{"formula": "sublimation In2(mmp)2(Me)4(s) → In2(mmp)2(Me)4(g)", "case": "molecular crystal, space group P21/c, 2 formula units per primitive cell", "xc": "rev-vdW-DF2", "remark": "this method missed its lab check on differences between like compounds", "change in zero-point energy on sublimation [kJ/mol]": -3.0}
{"formula": "solid Hf(C11H19O2)4 (C11H19O2 has SMILES CC(C)C(=O)C=C([O-])CC(C)(C)C)", "case": "molecular crystal, space group C2/c, 2 formula units per primitive cell", "xc": "rev-vdW-DF2", "remark": "this method missed its lab check on differences between like compounds", "change in zero-point energy on sublimation [kJ/mol]": -2.8}